Ag₂BaBr₈ [No. 97], +2% uniaxial strain along [110], other dimensions held
functional: r²SCAN
remark: doubtful: it relaxed to a cell whose proportions differ from the given one's by over 8%; without LO-TO splitting
highest Γ-point phonon frequency: 244 cm⁻¹